compound, space group, system, functional, remark, result
Σ31 (651)[-111] symmetric tilt grain boundary in diamond-cubic Si, -, -, r2SCAN, not checked against measurements, work of cleaving the perfect crystal on the boundary's planes 3.41 J/m²
zinc blende SiGe, "F-43m, #216", "vacancy–H defect pair (V_Si–H_i), an ordered alloy, charge +1, C3v symmetry, local vibrational mode: the highest of 2, mainly a stretch of Ge-H", r2SCAN, a nearby empty level may soften the modes too much; the cell may be too small, anharmonic fundamental wavenumber (along this mode alone) 1830 cm-1; anharmonic first-overtone wavenumber 3469 cm-1; anharmonic fundamental wavenumber (with D in place of H) 1337 cm-1; anharmonic H/D wavenumber ratio 1.369; anharmonic change of the wavenumber (from the harmonic one) -7.9 %
elementary step RuCl2(CO)2* → RuCl2(CO)* + CO* on Ru(0001) at an O precoverage of 9.8 nm⁻², -, supercell area of 1.02 nm², RPBE//rev-vdW-DF2, "this method puts whole depositions too far uphill; the layer rearranges into a higher form than its reference, and a lower one may exist", reaction energy (each species adsorbed separately) 0.00 eV
α-Al2O3, R-3c, "Cu on Al's site, charge 0, spin 1, about C3 symmetry, nucleus: Cu with 6 O at 1.93 to 2.00 Å, part of the defect and with the most spin", HSE06, not checked against measurements, quadrupole coupling eQVzz/h of ⁶³Cu -0.11 MHz
Zn(C2H5)2 on Cl-precovered Mo(110) (8.0 Cl/nm²), -, supercell area of 1.12 nm², rev-vdW-DF2, "the layer rearranges into a higher form than its reference, and a lower one may exist", shortest bond from adsorbate Zn to surface Mo 2.79 Å; shortest bond from adsorbate C to surface Mo 2.32 Å; shortest bond from adsorbate H to surface Mo 1.98 Å; longest Zn-C bond length within the adsorbate 2.17 Å; longest C-C bond length within the adsorbate 1.53 Å; C-H bond length within the adsorbate 1.17 Å
polar orthorhombic (Pca21) HfO2 with Ta on 6.25% of the cation sites and N on 3.12% of the anion sites, -, "stress-free, one quasi-random Hf30Ta2O62N2 cell, uniform polarization reversal through the tetragonal structure", r2SCAN, not checked against measurements; the tetragonal structure is distorted, "switching barrier 78.8 meV per formula unit; energy of the reversed state relative to the start, with the dopants left in place -0.7 meV per formula unit; spontaneous polarization (half the charge switched along c) 51.7 μC/cm²"
Cu3Sn, "P6_3/mmc, #194", "(0001) single crystal, in-plane transport perpendicular to [11-20], fully diffuse surface scattering (p = 0)", r2SCAN + a Boltzmann size-effect model, not checked against measurements; its bulk resistivity comes from a calculation that missed its lab check, thin-film resistivity at 295 K (5 nm thick) 14.0 μΩ cm; thin-film resistivity at 295 K (10 nm thick) 11.2 μΩ cm; thin-film resistivity at 295 K (20 nm thick) 9.49 μΩ cm
Rh(PF3)2/Rh(211) adsorption system, -, -, rev-vdW-DF2, "this method missed its lab check; some starts fell apart, so it may be short-lived", "formation energy (against Rh(s), HF(g), PH3(g) and H2(g)) -5.91 eV"
low quartz (silica), -, "C–H defect pair (C_Si–H_i), lowest formation energy configuration for each q", HSE06, not checked against measurements, "lowest principal value of the elastic dipole (positive if it expands the crystal) (charge -1, Fermi level at the valence band top) -7.0 eV; middle principal value of the elastic dipole (positive if it expands the crystal) (charge -1, Fermi level at the valence band top) -1.2 eV; highest principal value of the elastic dipole (positive if it expands the crystal) (charge -1, Fermi level at the valence band top) 6.7 eV"
β-Si3N4 (0001) facet functionalized with NH2 at 6.0/nm² and NH at 6.0/nm², -, "F atom (bonded to Si; F-Si 1.65 Å; one of 2 alike) of intact adsorbed SiF4, 0.67 nm⁻² coverage", PBEsol ΔSCF on r2SCAN+rVV10 geometries, not checked against measurements, core-level F 1s binding-energy shift (relative to F bonded to Si in gaseous SiF4) -5.04 eV
a 5-layer stack of BN in Ab Ca Ac Ca Ab stacking, -, "sites lettered from the bottom, anions in capitals", rev-vdW-DF2, not checked against measurements, mean electrostatic potential at layer 2's atoms minus layer 1's (from the bottom) -105.0 mV; mean electrostatic potential at layer 3's atoms minus layer 2's (from the bottom) -0.6 mV; mean electrostatic potential at layer 4's atoms minus layer 3's (from the bottom) 0.6 mV; mean electrostatic potential at layer 5's atoms minus layer 4's (from the bottom) 105.0 mV
CH2C(OH)CHCO adsorbed on Ni(111), -, -, r2SCAN+rVV10//rev-vdW-DF2, the same calculation in rev-vdW-DF2 missed its lab check, "adsorption energy (negative if bound) -2.78 eV; formation energy (against CH4(g), H2O(g) and H2(g)) 5.04 eV"
ZrCo2Si2, "I4/mmm, #139", r2SCAN-relaxed structure, LAK + Boltzmann transport with a constant mean free path, the same calculation in r2SCAN missed its lab check, apparent carrier density from the size of the mean Hall coefficient at 295 K 25.1 ×10²² cm⁻³; Hall mobility at 295 K per nm of mean free path 0.187 cm²/(V s)
CH3F/W(110) adsorption system, -, -, rev-vdW-DF2, this method missed its lab check, "adsorption energy (negative if bound) -0.34 eV; formation energy (against CH4(g), HF(g) and H2(g)) 0.77 eV"
substitutional F on the O site in amorphous Ga-Zn-O (Ga:Zn = 1:5), -, "first shell of the O site before the defect is introduced: Ga at 1.87 Å, Zn at 2.02, 2.03 and 2.12 Å", r2SCAN, a learned potential made the glass; not checked against measurements; one site in one model, "reaction energy of filling the O vacancy (negative if favourable) (from ½F2, charge 0 when empty and +1 when filled, Fermi level at the conduction band minimum) -4.73 eV; reaction energy of filling the O vacancy (negative if favourable) (from ½F2, charge +2 when empty and +1 when filled, Fermi level at the conduction band minimum) -4.36 eV"
"bare, unpassivated (110) RuAl", -, "S atom (in C4H9S; bonded to C, and to 2 Ru of the surface) of reacted BuSH (split into C4H9S (on Ru) and H (on Ru)), 1.00 nm⁻² coverage", PBEsol ΔSCF on r2SCAN+rVV10 geometries, not checked against measurements; other products may be lower, "core-level S 2p3/2 binding-energy shift (relative to S bonded to H and C in gaseous BuSH, after adding the adsorbate-free surface's work function) -1.89 eV"
non-polar Pbcn phase of HfO2 with 3.12% of the cations replaced by Al and 3.12% by Ta, -, "zero pressure, one Hf30AlTaO64 SQS", HSE06 on r2SCAN+rVV10 geometries, not checked against measurements, theoretical band gap (counting any defect levels) 5.8 eV
GeSi3, "P-4m2, #115", "Li at an interstitial site (Li_i), ordered structure, atoms exchanged with the bulk elements", HSE06, a lower state may be missing; not checked against measurements, formation energy with Fermi level in mid gap -0.08 eV; most stable charge with Fermi level in mid gap 1 e; formation energy with Fermi level at valence band top (charge +1) -0.55 eV
a-InGaZnO (In:Ga:Zn = 5:1:3), -, "In atom (bonded to 5 O; 3.34 Å from the defect) at an O vacancy (charge 0; the missing O was bonded to 2 In and 2 Zn; nearest metals In at 1.4 Å, Zn at 1.8 Å, Zn at 2.6 Å, In at 2.6 Å and Zn at 3.1 Å)", HSE06 on r2SCAN geometries, "such values missed their lab check, which had only other elements; a learned potential made the glass", quadrupole coupling C_Q of ¹¹⁵In 232 MHz
CsCl-type LaTl, -, -, PBEsol + Boltzmann transport with electron-phonon scattering, the same calculation in r2SCAN missed its lab check on Hall coefficients for a constant mean free path, ordinary weak-field Hall coefficient at 295 K (negative if electron-like) -10.6 ×10⁻¹⁰ m³/C; phonon-limited Hall mobility at 295 K 16 cm²/(V s)
PF2/Pt(111) adsorption system, -, -, RPBE//rev-vdW-DF2, the same calculation in rev-vdW-DF2 missed its lab check, "formation energy (against HF(g), PH3(g) and H2(g)) -2.04 eV"
5-cation-layer free-standing (210) slab of NaCl-type MgO (Fm-3m), -, without adsorbed species, r2SCAN+rVV10, not checked against measurements; the k-mesh can miss a band edge, "electron affinity (from the bulk band edge, mean of both faces) -0.40 eV"
gaseous CrO2Br⁻, -, "triplet, anion of: bromodioxochromium", B2GP-PLYP-D3(BJ)//ωB97X-D3(BJ), "the singlet is spin-contaminated, so the true gap is probably about twice this", electronic energy of the singlet relative to the triplet 0.31 eV
hydroxylated (-111) face of monoclinic-phase HfO2 with singly coordinated OH at 2.3 nm⁻² and bridging OH at 2.3 nm⁻², -, "band of the antisymmetric Hf-O stretch of O bonded to three Hf (mixed with the skeletal bend at Hf bonded to Cl and six O; one mode per cell) at the reacting site before the step O-H* + O-HfCl3* → (O)2HfCl2* + HCl (earlier: HfCl4 binds at O-H and loses Cl as HCl), 1.3 nm² surface cell", rev-vdW-DF2, not checked against measurements, "infrared intensity (per cell, field normal to the surface) 82 km/mol"
Pt2Al3, "P-3m1, #164", "jump of one matrix aluminum atom into an adjacent vacant aluminum site, initial site Al 1a, final site Al 2d, hop distance 3.04 Å, jump vector [0.33, 0.67, -0.35] in crystal coordinates", r2SCAN + a wind-force scattering model, this method missed its lab check; its sign is often wrong in transition metals, "electron-wind coefficient K, the wind's effective charge times the resistivity (negative if pushed along the electron flow) (current along the jump) -46 μΩ cm; electron-wind coefficient K, the wind's effective charge times the resistivity (negative if pushed along the electron flow) (current along c) -10 μΩ cm; electron-wind coefficient K, the wind's effective charge times the resistivity (negative if pushed along the electron flow) (current across c) -67 μΩ cm"
the 180° domain wall on (31-40) in wurtzite GaN, -, "an IDB* with a kink every 3½ cells, whose step moves those kinks, at +1% biaxial strain across the polar axis", HSE06 on r2SCAN+rVV10 geometries, not checked against measurements; small changes of the gap are unreliable, "theoretical band gap (of a single domain, on the supercell's k-mesh) 3.1 eV; theoretical band gap (with the walls, on the supercell's k-mesh) 3.1 eV; valence band edge relative to a single domain's 0.05 eV; conduction band edge relative to a single domain's 0.02 eV"
Si3Ge (P-4m2) with As on 1.56% of the Ge sites (1.9×10²⁰ cm⁻³), -, "ordered alloy, periodic array of neutral dopants, at the undoped r2SCAN lattice, no spin-orbit coupling", r2SCAN, not checked against measurements, number of free electrons per dopant 1
neutral Li atom interacting with a neutral Na atom in vacuum, -, "lowest-lying state found, central collision (b = 0), energy in the centre-of-mass frame", scalar-relativistic ωB97M-V, not checked against measurements, distance of closest approach (at 1000 eV) 0.1811 Å; distance of closest approach (at 3000 eV) 0.0927 Å
a-InGaZnO4 at a low density of 4.75 g/cm³, -, "H atom (of a hydroxyl; nearest O at 0.975 and 2.16 Å; its O has Ga at 1.93 Å (which has 4 O), Zn at 2.18 Å (4 O)) at interstitial H (charge +1; as a hydroxyl; nearest metals Ga at 2.4 Å, Zn at 2.5 Å, Zn at 2.7 Å, Zn at 2.7 Å and Zn at 3.2 Å)", r2SCAN, "such values missed their lab check, which had only other elements; a learned potential made the glass", quadrupole coupling C_Q of ²H 0.270 MHz; field-gradient asymmetry η 0.05
gas-phase reaction Al(CH3)3 → Al(CH2)(CH3) + CH4, -, -, transition-state theory on r2SCAN-D4//PBE0-D3(BJ) with Lindemann falloff, the same calculation in ωB97M-V missed its lab check on main-group rates, "log10 of the rate constant in s⁻¹ (300 °C, in 100 Pa of N2) -14.6"
"aqueous conversion of [Hf(C2H4NO2)(OH)3(H2O)2] (pentagonal bipyramidal, singlet, ligand bound by 1 O on N and 1 carbonyl O, protonated at amide N) to [Hf(C2H4NO2)(OH)3(H2O)] (octahedral, singlet, ligand bound by 1 O on N and 1 carbonyl O, protonated at amide N)", -, "balanced by liquid water; ligand, in any protonation state: acetohydroxamate", ωB97M-V/SMD//B3LYP-D4 with 12 explicit outer waters and a learned potential's vibrations, not checked against measurements; unsure by about 10 kJ/mol, standard Gibbs energy change at 25 °C 9.0 kJ/mol
a-InGaZnO (In:Ga:Zn = 3:1:2), -, "Zn atom (bonded to 4 O; 3.78 Å from the defect) at an O vacancy holding one H (charge +1; as H on metal; the missing O was bonded to 3 In and 1 Zn; nearest metals Zn at 1.7 Å, In at 2.2 Å, In at 2.5 Å, In at 2.6 Å and In at 3.4 Å)", r2SCAN, "not checked against measurements; a learned potential made the glass; includes a lasting rearrangement of the glass; without the cell's charged background, about 0.2 eV higher per unit of positive charge; with the core hole its sign may differ", initial-state Zn 1s binding-energy shift (relative to its element's mean in the defect-free film) 0.15 eV; initial-state Zn 1s binding-energy shift (relative to the same atom without the defect) 0.14 eV